Simulation summary

Crystal; Space group; Functional; Remark; Result
V2Pd5Rh; I4/mmm, tetragonal; DFT (LDA); doubtful: it includes the strain energy of another functional's geometry; formation energy -0.21 eV per atom
ZrTi3Ge2; I4mm, tetragonal; PET-MAD-S 1.6 (machine-learned potential); -; formation energy -0.71 eV per atom
V6Cr3Mo; Amm2, orthorhombic; DFT (PBEsol); -; bulk modulus 228 GPa
Hg5S2SeTe2; C2/m; DFT (r2SCAN); without LO-TO splitting; highest zone-center phonon 212 cm⁻¹